Calculated properties

Compound & Functional & Remark & Bond dissociation energy (BDE) at 0 K [eV] \\
\hline
gas-phase dissociation GeMe2(OH)2 → GeMe2(OH) + OH & PBE0-D3(BJ)//ωB97X-D3(BJ) & not checked against measurements & 4.44 \\